First-principles data

We ran r2SCAN on Ni3MoTe4 in P-43m and found that its sizes of spin moments (with spin-orbit coupling, Ni) is 0.38 μB and its net spin moment (with spin-orbit coupling) is 1.67 μB per formula unit. We ran r²SCAN+U on perovskite TlCoF$_{3}$ and found that its sizes of spin moments (with spin-orbit coupling, Co) is 2.65 μB. We ran r²SCAN+U on Cl8 Na1 Pu2 in P-1, #2 and found that its sizes of spin moments (with spin-orbit coupling, Pu) is 4.07 μB and its net spin moment (with spin-orbit coupling) is 8.68 μB per formula unit. We ran r²SCAN+rVV10 on Te3 Tl2 U1 in C2/m, #12 and found that its sizes of spin moments (with spin-orbit coupling, U) is 2.09 μB. We ran r²SCAN+U on TlFePaO5 in P-1 and found that its sizes of spin moments (with spin-orbit coupling, Fe) is 3.72 μB. We ran r²SCAN+rVV10 on Br6 Mg1 Pa1 in C2/m, #12 and found that its sizes of spin moments (with spin-orbit coupling, Pa) is 0.89 μB and its net spin moment (with spin-orbit coupling) is 0.93 μB per formula unit. We ran r²SCAN+U on Bi1 Nb1 Ni1 O5 in P-1, #2 and found that its sizes of spin moments (with spin-orbit coupling, Ni) is 1.70 μB. When Au1 Ti2 V1 in P4/mmm, #123 is calculated with r2SCAN, the sizes of spin moments (with spin-orbit coupling, Ti) is 0.24 μB and the sizes of spin moments (with spin-orbit coupling, V) is 1.50 μB. When Eu2 H6 Os1 in Fm-3m, #225 is calculated with r2SCAN, the sizes of spin moments (with spin-orbit coupling, Eu) is 6.74 μB and the net spin moment (with spin-orbit coupling) is 13.95 μB per formula unit. We ran r2SCAN on Mg2PtIrO8 in Cmmm and found that its sizes of spin moments (with spin-orbit coupling, Pt) is 0.25 μB. When Al1 Mn2 Pd4 Sn1 in R-3m, #166 is calculated with r2SCAN, the sizes of spin moments (with spin-orbit coupling, Mn) is 4.10 μB and the net spin moment (with spin-orbit coupling) is 8.75 μB per formula unit. We ran r²SCAN+U on O12 V3 W2 in Pbcn, #60 and found that its sizes of spin moments (with spin-orbit coupling, W) is 0.34 μB and its net spin moment (with spin-orbit coupling) is 2.96 μB per formula unit. When Tl2AgMnBr6 in R-3 is calculated with r²SCAN+U+rVV10, the sizes of spin moments (with spin-orbit coupling, Ag) is 0.18 μB, the sizes of spin moments (with spin-orbit coupling, Mn) is 4.27 μB and the net spin moment (with spin-orbit coupling) is 4.01 μB per formula unit. We ran r2SCAN on CoPdPt2 in R-3m and found that its sizes of spin moments (with spin-orbit coupling, Co) is 2.20 μB, its sizes of spin moments (with spin-orbit coupling, Pd) is 0.31 μB, its sizes of spin moments (with spin-orbit coupling, Pt) is 0.32 μB and its net spin moment (with spin-orbit coupling) is 3.01 μB per formula unit. We ran r²SCAN+rVV10 on Ce2 Se3 Te1 in Pma2, #28 and found that its sizes of spin moments (with spin-orbit coupling, Ce) is 0.99 μB and its net spin moment (with spin-orbit coupling) is 2.02 μB per formula unit. When Bi-2212 (Bi-2212) in I4/mmm, #139 is calculated with r²SCAN+rVV10, the sizes of spin moments (with spin-orbit coupling, Cu) is 0.28 μB. We ran r²SCAN+rVV10 on Li3NpPu2Te6 in C2/m and found that its sizes of spin moments (with spin-orbit coupling, Np) is 3.66 μB, its sizes of spin moments (with spin-orbit coupling, Pu) is 4.80 μB and its net spin moment (with spin-orbit coupling) is 13.61 μB per formula unit. When Ni1 Np1 in Fd-3m, #227 is calculated with r2SCAN, the sizes of spin moments (with spin-orbit coupling, Np) is 1.99 μB and the sizes of spin moments (with spin-orbit coupling, Ni) is 0.19 μB. We ran r²SCAN+U+rVV10 on Cl6 Co2 Pb1 in C2/m, #12 and found that its sizes of spin moments (with spin-orbit coupling, Co) is 2.58 μB. When Gd3 In2 Mg3 Tl1 in P-62m, #189 is calculated with r2SCAN, the sizes of spin moments (with spin-orbit coupling, Gd) is 7.18 μB. We ran r2SCAN on Al1 Co1 Fe1 Ir1 in F-43m, #216 and found that its sizes of spin moments (with spin-orbit coupling, Fe) is 3.21 μB, its sizes of spin moments (with spin-orbit coupling, Co) is 1.63 μB, its sizes of spin moments (with spin-orbit coupling, Ir) is 0.43 μB and its net spin moment (with spin-orbit coupling) is 4.99 μB per formula unit. We ran r²SCAN+rVV10 on Pa1 Pu2 Rb2 Se6 in C2/m, #12 and found that its sizes of spin moments (with spin-orbit coupling, Pa) is 0.85 μB and its sizes of spin moments (with spin-orbit coupling, Pu) is 4.65 μB. When O1 P1 Pu1 in Cmcm, #63 is calculated with r2SCAN, the sizes of spin moments (with spin-orbit coupling, Pu) is 3.97 μB and the net spin moment (with spin-orbit coupling) is 4.52 μB per formula unit. When O6 Pa1 Tl2 W1 in Fm-3m, #225 is calculated with r2SCAN, the sizes of spin moments (with spin-orbit coupling, Pa) is 0.18 μB, the sizes of spin moments (with spin-orbit coupling, W) is 0.31 μB and the net spin moment (with spin-orbit coupling) is 0.88 μB per formula unit. We ran r²SCAN+U on Cl4 I1 Na1 U1 in C2/m, #12 and found that its sizes of spin moments (with spin-orbit coupling, U) is 1.77 μB and its net spin moment (with spin-orbit coupling) is 1.91 μB per formula unit. When Ga1 Ir5 V4 in P4/mmm, #123 is calculated with r2SCAN, the sizes of spin moments (with spin-orbit coupling, V) is 0.70 μB. When Co5 Ir6 Rh1 in Immm, #71 is calculated with r2SCAN, the sizes of spin moments (with spin-orbit coupling, Rh) is 0.32 μB. When K3YbSi2O7 in P63/mcm is calculated with r2SCAN, the sizes of spin moments (with spin-orbit coupling, Yb) is 0.88 μB. We ran r²SCAN+rVV10 on F6 In1 Pt1 in C2/m, #12 and found that its sizes of spin moments (with spin-orbit coupling, Pt) is 0.53 μB and its net spin moment (with spin-orbit coupling) is 0.96 μB per formula unit. When Au1 Fe1 Hf2 in P4/mmm, #123 is calculated with r2SCAN, the sizes of spin moments (with spin-orbit coupling, Hf) is 0.27 μB and the sizes of spin moments (with spin-orbit coupling, Fe) is 1.88 μB. We ran r2SCAN on Ni3 Pt12 Rh1 in P4/mmm, #123 and found that its sizes of spin moments (with spin-orbit coupling, Ni) is 1.00 μB, its sizes of spin moments (with spin-orbit coupling, Rh) is 0.85 μB and its net spin moment (with spin-orbit coupling) is 6.65 μB per formula unit. We ran r²SCAN+U on Ca2 Na2 Np1 O6 in C2/m, #12 and found that its sizes of spin moments (with spin-orbit coupling, Np) is 0.97 μB and its net spin moment (with spin-orbit coupling) is 0.95 μB per formula unit.